DFT results

## MnO8Sb2Sn [Cmmm]
r²SCAN-L results
remark: not the ground state
density of states within about 0.4 eV of the Fermi level: 0.167 states/eV per atom
spin polarisation near the Fermi level: 84.37 %
largest spin moment on one atom: 4.348 μB

## Al2CaPt7Sr2 [C2/m], Ge-for-Al substitution, 1 in 6
OFR2 results
density of states within about 0.4 eV of the Fermi level: 0.385 states/eV per atom

## CuSr2 [Pnma]
rev-vdW-DF2 results
density of states within about 0.4 eV of the Fermi level: 0.786 states/eV per atom

## Au2Cu2Sn [P4/mbm], Sb-for-Sn substitution, 1 in 6
DFT-PBEsol results
density of states within about 0.4 eV of the Fermi level: 0.270 states/eV per atom

## Al8GeIr2 [C2/m], Sn-for-Al substitution (15-fold site), 4.17% Sn
hybrid DFT (HSE06) results
density of states within about 0.4 eV of the Fermi level: 0.188 states/eV per atom

## V3Mo3B4 [C2], Ti substituting for V (6-fold site), 1 in 9
hybrid DFT (HSE06) results
density of states within about 0.4 eV of the Fermi level: 0.312 states/eV per atom

## BaNi4Ga6 [P-6m2]
hybrid DFT (HSE06) results
density of states within about 0.4 eV of the Fermi level: 0.296 states/eV per atom

## Nb2Co2Al [C2/m]
DFT (r2SCAN) results
density of states within about 0.4 eV of the Fermi level: 0.920 states/eV per atom

## P2Sb2ScZr3 [Cm]
hybrid DFT (HSE06) results
density of states within about 0.4 eV of the Fermi level: 0.379 states/eV per atom

## MoP2 [Cmc21], F substituting for P (5-fold site), 1 in 24
DFT (r2SCAN) results
density of states within about 0.4 eV of the Fermi level: 0.297 states/eV per atom

## Al4Cu3Ru [P4/mmm], Ga-for-Al substitution, 1 in 16
DFT-PBEsol results
density of states within about 0.4 eV of the Fermi level: 0.344 states/eV per atom

## Ba3Pb5 [Cmcm], Ag-for-Pb substitution (11-fold site), 1 in 20
optB86b-vdW results
density of states within about 0.4 eV of the Fermi level: 0.549 states/eV per atom

## SrPtGa6 [P4/mmm], neutral Ga-on-Pt antisite, 32-atom cell
WC results
remark: doubtful
density of states within about 0.4 eV of the Fermi level: 0.263 states/eV per atom

## BaSb3 [C2/m]
optB88-vdW results
density of states within about 0.4 eV of the Fermi level: 0.198 states/eV per atom

## AsCo3O8 [R-3m]
DFT-PBEsol results
density of states within about 0.4 eV of the Fermi level: 0.696 states/eV per atom
spin polarisation near the Fermi level: -60.74 %
largest spin moment on one atom: 0.504 μB

## Ga3NbZr4 [I4/mcm], Ta-for-Zr substitution, 4.17% Ta
DFT-PBEsol results
density of states within about 0.4 eV of the Fermi level: 0.940 states/eV per atom